First-principles data

formula, space group, functional, maximum magnetic moment on an individual atom [μB], saturation magnetization [T], abs(P(E_F)) [%], min(E_non-FM) − E_FM [meV per magnetic atom]
GdMg4Pd5, P4/m, DFT (r2SCAN), 7.06, 0.00, 0.0, -3